Calculated properties

crystal	case	functional	remark	strongest-binding-site segregation energy, relative to the most stable site in bulk Mo (negative if bound) [eV]
H-containing Σ = 17 (530)[001] symmetrical tilt boundary in BCC Mo	1.15 solute atoms per nm²	DFT (r2SCAN)	this method missed its lab check	-0.81